| crystal | space group | system | functional | remark | result |
|---|---|---|---|---|---|
| MnSnO3 | R3c, #161 | - | LDA | not the ground state; doubtful | N(E) within ~0.4 eV of EF 0.121 states/eV per atom; near-EF spin polarization 70.72 % |
| Pt3NiSi4 | Cmc2_1, #36 | ε_biax = -3% in the (001) plane | PBE | - | N(E) within ~0.4 eV of EF 0.266 states/eV per atom |
| SnGeSi | Pmm2, #25 | -1.5% [001] uniaxial strain | RPBE | - | N(E) within ~0.4 eV of EF 0.089 states/eV per atom |
| pyrochlore Cd2Os2O7 | - | - | r²SCAN | - | N(E) within ~0.4 eV of EF 0.545 states/eV per atom |
| RhCu5Al6 | Pmmm, #47 | - | PBE | doubtful | N(E) within ~0.4 eV of EF 0.232 states/eV per atom |
| Sn5Ge11 | Pmm2, #25 | (010) biaxial strain, ε∥ = +1.5%, ε⊥ = 0 | LDA | - | N(E) within ~0.4 eV of EF 0.075 states/eV per atom |
| Ga3Al3N5As | Cm, #8 | ε_biax = -1% in the (001) plane | r²SCAN | - | N(E) within ~0.4 eV of EF 0.041 states/eV per atom |
| spinel LiTi2O4 | Fd-3m | +3% biaxial strain in the (001) plane | PBEsol+U | - | N(E) within ~0.4 eV of EF 0.318 states/eV per atom |